Computed values

Task: estimate the ωB97M-V//ωB97X-D3(BJ) result for gaseous PdCpH (name: (cyclopentadienyl)hydridopalladium).
Answer: C 2p character of the vertically ionized orbital 72 %, Pd 4d character of the vertically ionized orbital 27 % and RMS radius of the orbital vacated by vertical ionization 1.9 Å

Task: estimate the ωB97M-V/SMD//B3LYP-D4 with no outer waters result for aqueous [VO(C2H6O7P2)(H2O)3] (distorted octahedral, doublet, ligand bound by 2 phosphoryl O, protonated at alcohol O and phosphoryl O ×2; ligand, in any protonation state: 1-hydroxyethane-1,1-diphosphonate).
Answer: intrinsic atomic orbital partial charge on vanadium 1.41 e, q(1-hydroxyethane-1,1-diphosphonate), IAO -1.33 e, average IAO charge per water ligand 0.14 e, oxo ligand charge (IAO) -0.51 e, q_IAO(most positive H) 0.444 e and V atomic spin density 1.11

Q: What does r²SCAN ΔSCF on r²SCAN+rVV10 geometries give for a C atom (in C3H8N; bonded to 3 H and C) of the adsorbed product of the step Hf(NEtMe)4 → Hf(NEtMe)3* + NEtMe* on siloxane-bridged bare (0001) termination of α-quartz SiO2 (adsorbate coverage of 0.70 per nm²) (remark: not checked against measurements; the product may have lower forms)?
A: The BE(C 1s) − BE(C 1s of C bonded to 3 H and one C in Hf(NEtMe)4 gas) is 0.78 eV, the ΔE_IS(C 1s) vs. C bonded to 3 H and C in gaseous Hf(NEtMe)4 is 1.43 eV and the final-state part of the C 1s binding-energy shift vs. C bonded to 3 H and C in gas-phase Hf(NEtMe)4 is -0.65 eV.

Q: What does HSE give for the V_O-W_Hf complex in ordered Hf0.5Zr0.5O2 (Pc, monoclinic) (ordered alloy, ground-state structure in each charge state) (remark: the spin is unsure; its two charges lie on unlike sites or axes; not checked against measurements)?
A: The (+3/+2) charge transition level above the VBM is 3.22 eV, the pressure derivative of the (+3/+2) level position above the valence-band maximum is -23 meV/GPa and the pressure coefficient of the depth of the (+3/+2) charge transition level below the conduction band edge is 34 meV/GPa.

Q: What does ωB97M-V//r²SCAN+rVV10 give for the ligand transfer F* + TiCl4 → Cl* + TiFCl3, which hands Cl to a top Hf atom (originally bonded to 5 F and 3 O) on fluorinated monoclinic HfO2(-111) surface at a F coverage of 18.3 nm⁻² (surface unit cell of 1.31 nm²) (remark: not checked against measurements; the starting site has a lower form; the surface is metastable, as it has a lower form)?
A: The energy of the lowest-energy bound state located relative to the separated reactants is -1.24 eV.

Task: estimate the PBEsol on r²SCAN geometries result for vacancy-assisted Rh migration in PtAl2 (Fm-3m, cubic) (substitutional on the Al site, paired with an Al vacancy, chemical potentials limited by the elemental phases or spontaneous vacancy formation, competing compounds neglected) (remark: the same calculation in r2SCAN missed its lab check; diffusion in real samples may be far faster).
Answer: Q with thermal equilibrium vacancies (Pt-rich limit) 2.34 eV and Q with thermal equilibrium vacancies (Al-rich limit) 3.64 eV

Q: What does HSE give for the La_Hf-F_O complex in zircon-type HfSiO4 (charge -1, spin 1/2, about Cs symmetry, nucleus: O with 1 Si at 1.64 Å and 2 Hf at 2.08 to 2.18 Å, 1.64 Å from the atom with the most spin) (remark: this charge is never the stable one)?
A: The ¹⁷O HFC principal value A_ii (lowest in magnitude) is -84.5 MHz, the ¹⁷O principal hyperfine coupling constant (middle by magnitude) is -85.6 MHz, the ¹⁷O principal hyperfine coupling constant (largest in magnitude) is -116 MHz and the core contribution to the ¹⁷O Fermi contact term is 6.13 MHz.

Q: What does r²SCAN-D4/SMD//B3LYP-D4 give for the aqueous cleavage of the Ga-O bond of Ga(OH)2(H2O)-OSn(OH)3 (a cluster model of an oxide of In, Ga, Zn or Sn, such as IGZO or ITO) by H2O2 (keeping its O-O bond) (3 further explicit waters, etchant at 1 mol/L, a path on which the metal first binds the new group) (remark: this method missed its lab check; the metal has fewer neighbors than in many solids, so may react far more easily than its film; the metal may hold too few waters; ωB97M-V's barriers on metals are below measured ones; forms with a further bridge, which can be much lower, were left out)?
A: The activation free energy at 25 °C (largest rise from the reactants or any earlier minimum) is 41.5 kJ mol⁻¹ and the log10 of the pseudo-first-order Eyring rate constant per bond in s⁻¹ at 25 °C and 1 mol/L etchant is 5.5.

Task: estimate the binary-encounter-Bethe (BEB) theory on G0W0 levels//ωB97X-D3(BJ) result for gaseous SiH2(OSiMe3) (name: dihydrido(trimethylsiloxo)silicon) (remark: not checked against measurements).
Answer: total electron-impact ionization cross section at 10 eV 0.255 Å², total electron-impact ionization cross section at 12 eV 0.758 Å², total electron-impact ionization cross section at 15 eV 2.50 Å², total electron-impact ionization cross section at 20 eV 6.93 Å², total electron-impact ionization cross section at 30 eV 13.0 Å² and total electron-impact ionization cross section at 50 eV 17.7 Å²

Q: What does PBEsol on r²SCAN geometries give for dissolved Cu in Au (Fm-3m) (remark: the same calculation in r2SCAN missed its lab check on differences between solutes)?
A: The equilibrium vacancy-mechanism diffusion activation energy Q, measured from its lowest-energy site is 1.29 eV.

Q: What does harmonic transition-state theory on r²SCAN+rVV10//rev-vdW-DF2 give for the reaction Mo(CH2CHCH2)Cp(CO)2* → Mo(cyclo[CCHCHCHCH])(CH2CHCH2)(CO)2* + H* on Mo(321) precovered with 1.8 CH2CHCH2 per nm² (1.67 nm² cell) (remark: the same calculation in rev-vdW-DF2 missed its lab check on clean surfaces' barriers; the layer rearranges into a higher form than its reference, and a lower one may exist; an adsorbate's ring lies on the surface, and has nearly left its metal; the search may have missed a lower arrangement of the layer; may be too fast, as any rise to the separated fragments isn't counted)?
A: The log10 of the rate constant of the forward reaction in s⁻¹ at 200 °C is 4.4, the log10 of the rate constant of the forward reaction in s⁻¹ at 300 °C is 5.9 and the log10 of the rate constant of the forward reaction in s⁻¹ at 400 °C is 7.0.

Q: What does rev-vdW-DF2 give for CH3O adlayer on the Al-terminated Ni2Al3 (10-11) facet (1.21 nm² surface supercell) (remark: the surface itself rearranges; at best metastable in rev-vdW-DF2; may be far too high, as forms that rebuild the surface were set aside)?
A: The surface work function at 13.2 adsorbates/nm² is 2.25 eV and the average Bader charge per adsorbate at a coverage of 13.2 nm⁻² is -0.91 e.

Task: estimate the ωB97M-V//r²SCAN+rVV10 result for SiH3(NMe2) adsorbed on bare Ge(111), with adatoms and rest atoms (2×2) (not dissociated, surface concentration 0.60E14 cm-2) (remark: the same calculation in r2SCAN+rVV10 missed its lab check).
Answer: ΔE_ads (negative means binding) -0.81 eV

Q: What does LAK on r²SCAN geometries give for an O atom (bonded to 3 In and 1 Ga; 3.41 Å from the defect) at an O vacancy holding one H (charge +1; as H on metal; the missing O was bonded to 3 In and 1 Ga; nearest metals Ga at 2.0 Å, In at 2.1 Å, In at 2.2 Å, In at 2.4 Å and In at 3.6 Å) in amorphous In-Ga oxide (In:Ga = 3:1) (remark: such values missed their lab check; a learned potential made the glass)?
A: The electric quadrupole coupling constant C_Q of the O-17 nucleus is 2.59 MHz.

Q: What does r²SCAN+rVV10 give for TiN(111) with a full layer of F in place of the next N layer, with adsorbed WF6 (not dissociated, surface concentration 1.08E14 cm-2) (remark: not checked against measurements; an idealized termination)?
A: The ΔE_ads (negative means binding) is -0.44 eV.

Task: estimate the ωB97M-V//r²SCAN+rVV10 result for the ZrCl4/InAs(110) adsorption system with a bare substrate (not dissociated, surface concentration 0.64E14 cm-2) (remark: the same calculation in r2SCAN+rVV10 missed its lab check).
Answer: ΔE_ads (negative means binding) -1.39 eV

Task: estimate the GGA-PBEsol result for the band of the C-C stretch of CH bonded to two C and Pt (mixed with the bend of CH bonded to two C and Pt; the higher in wavenumber of 2 such; one mode per cell) at the reacting site after the step Pt(MeCp)Me3 → C9H15Pt* + H* (Pt(MeCp)Me3 dissociates at a C-H bond of the ring's methyl) on Ir(111) with a (2×2) O adlayer at quarter-monolayer coverage in fcc hollows (1.0 nm² supercell) (remark: the product may have lower forms).
Answer: average bond length for the stretching mode 1.408 Å

Task: estimate the HSE result for interstitial H near the Si(001)/SiO2 interface (1.2 Å into the Si from interface 1, bonded to 2 Si at charge +1, bonded to 1 Si at charge -1) (remark: one site in one model; a metastable level; this method missed its lab check).
Answer: (0/-1) charge transition level above the VBM of amorphous SiO2 4.25 eV and trap depth below the conduction band of amorphous SiO2, 0/-1 transition 3.22 eV

Task: estimate the rev-vdW-DF2 result for the reaction Rh(acac)(cod)* → Rh(cod)* + acac* on Rh(211) precovered with 5.6 CH3 per nm² (1.78 nm² cell, acac: acetylacetonate, cod: 1,5-cyclooctadiene) (remark: this method missed its lab check on clean surfaces' barriers; the barrier may be too high, as the path starts above the reactants' lowest state; DFT didn't follow the whole path).
Answer: E_a from the adsorbed reactant 0.31 eV and E_TS relative to the gas-phase reactant -0.66 eV

Task: estimate the r²SCAN with semicore states result for a Ga atom (bonded to 5 O at 1.82 to 2.31 Å) in amorphous oxide of Ga and Zn in the atomic ratio 5:1 (quenched sample no. 4, free of defects) (remark: such values missed their lab check; a learned potential made the glass).
Answer: ⁷¹Ga quadrupole coupling C_Q (eQV_zz/h) 25.1 MHz

Q: What does DD-PBE0 on HSE06 geometries give for the N_O-Hf_La complex in hexagonal La2O3 (charge +1, spin 1/2, on the O site with 6 La at a mean 2.73 Å, about C1 symmetry, nucleus: La with 7 O at 2.35 to 2.85 Å, 4.83 Å from the atom with the most spin) (remark: this charge is never the stable one)?
A: The spin-up minus spin-down electron count in the atom's Voronoi cell is 0.002 electrons.

Task: estimate the r²SCAN+rVV10 result for polar o-HfO2 co-doped on the cation sublattice with Sr (6.25%) and W (6.25%) (0 GPa, Hf28Sr2W2O64 quasirandom supercell, single configuration, single domain, 1-axis on the long axis, 3-axis on the polarization vector as defined from cubic fluorite) (remark: not checked against measurements).
Answer: 33 component of the piezoelectric stress tensor e -1.61 C/m², 31 component of the piezoelectric stress tensor e -2.11 C/m², 32 component of the piezoelectric stress tensor e -1.55 C/m², 15 component of the piezoelectric stress tensor e -0.26 C/m² and 24 component of the piezoelectric stress tensor e 0.67 C/m²

Q: What does HSE give for the V_Si-As_Si complex in 4H-SiC (hk configuration on the Si sublattice, M = 1 μB (q = -2) and 0 μB (q = -3), metastable geometry in the -2 charge state) (remark: such values missed their lab check)?
A: The energy released on relaxing charge state -2 from the equilibrium geometry of charge state -3 to its own is 0.37 eV, the Huang–Rhys factor for lattice relaxation after the charge-state change -3 → -2, evaluated in charge state -2 is 4.9, the effective phonon energy ħΩ in charge state -2, along the -2/-3 configuration coordinate is 67 meV, the energy released on relaxing charge state -3 from the equilibrium geometry of charge state -2 to its own is 0.41 eV, the Huang–Rhys factor for lattice relaxation after the charge-state change -2 → -3, evaluated in charge state -3 is 5.1 and the effective phonon energy ħΩ in charge state -3, along the -2/-3 configuration coordinate is 72 meV.

Task: estimate the HSE result for Fe_Al in rhombohedral LaAlO3 (R-3c, rhombohedral) (lowest-energy configuration for each charge state) (remark: rough, as the host's stress is far from linear; not checked against measurements).
Answer: pressure derivative of the (0/-1) level position above the valence-band maximum 27 meV/GPa and pressure coefficient of the depth of the (0/-1) charge transition level below the conduction band edge -36 meV/GPa

Q: What does r²SCAN give for an In atom (bonded to 5 O; 3.11 Å from the defect) at interstitial H (charge -1; as a hydroxyl; nearest metals In at 2.3 Å, In at 2.7 Å, In at 2.7 Å, In at 2.8 Å and In at 3.1 Å) in amorphous In2O3 (a-In2O3) (remark: such values missed their lab check, which had only other elements; a learned potential made the glass; it may ionize in a larger cell; metals trap two of the electrons, and in HSE06 such forms are almost never as stable as charge +1; includes a lasting rearrangement of the glass)?
A: The C_Q (e²qQ/h) of ¹¹⁵In is 109 MHz and the quadrupole asymmetry parameter η is 0.49.

Task: estimate the RPBE on r²SCAN geometries result for Pt migration by the interstitial mechanism in Ta2AlC (P63/mmc) (remark: not checked against measurements).
Answer: migration energy in the (001) plane 0.56 eV, upper bound on the migration barrier for three-dimensional diffusion 10.51 eV and transition-state solution energy of Pt, highest saddle, vs. elemental bulk Pt 0.46 eV

Task: estimate the r²SCAN+rVV10 result for a surface O atom (bonded to H and In, and to In of the adsorbate; 0.4 Å above the adsorbate-free surface's top heavy atom) beside intact adsorbed (3-dimethylaminopropyl)dimethylindium on amorphous InGaZnO4 with 6.9 OH per nm² (coverage 0.86 per nm²) (remark: one small patch, and a learned potential made the glass; the surface is metastable, as it has a lower form; partly dissociated, with a bond stretched by over 18%; a bond of the surface opens).
Answer: bond distance R(O–H) 0.97 Å, bond distance R(O–In) 2.09 Å and length of the O-In bond to the adsorbed species 2.26 Å

Q: What does HSE give for Ge dangling bond with two Ge and one O back bonds near the Ge(001)/HfO2 interface (0.4 Å into the Ge from interface 2, the lower (001) face of Ge against HfO2, total charge 0, reaction: Ge-H → bare Ge + H on a nearby anion) (remark: one path at one site in one model; not checked against measurements)?
A: The E_TS − E_IS is 0.22 eV, the E_TS − E_FS is 1.10 eV and the ΔE_rxn is -0.88 eV.

Task: estimate the HSE result for Pd on Ga's site in zinc-blende GaP (F-43m) (charge 0, spin 3/2, about Td symmetry, nucleus: Ga with 4 P at 2.36 Å, 7.7 Å from the atom with the most spin, mean of 12 alike) (remark: the ground state is unsure; the isotropic part lacks core polarization).
Answer: isotropic hyperfine parameter a(⁶⁹Ga) 3.44 MHz and ⁶⁹Ga anisotropic hyperfine parameter b (A∥ = a + 2b) 0.52 MHz

Q: What does DD-RSH-CAM give for Mn_i in cubic Y2O3 (Ia-3, cubic) (remark: a lower state may be missing; this method missed its lab check)?
A: The max. stable charge state q is 4 e.

Q: What does PBEsol on HSE06 geometries give for the Sb_Si-Au_Si complex in diamond cubic Si (Fd-3m, cubic) (charge -1, spin 1/2, about Cs symmetry, nucleus: Si with 3 Si at 2.32 to 2.33 Å and 1 Au at 2.35 Å, 2.35 Å from the atom with the most spin)?
A: The spin-up minus spin-down electron count in the atom's Voronoi cell is 0.019 electrons.

Task: estimate the HSE result for interstitial O in amorphous In-Ga-Zn oxide (In:Ga:Zn = 2:1:2) (at a site where it rests at charge 0 as a peroxide ion, with O bonded to Ga at 1.97 Å, In at 2.24 Å, and O bonded to Zn at 1.98 Å, Zn at 2.00 Å, Zn at 2.43 Å, Fermi level at the conduction band minimum, against ½O2) (remark: a learned potential made the glass; not checked against measurements, and a related check on crystals missed; one site in one model; a lower form exists).
Answer: defect formation energy, q = -2 -0.84 eV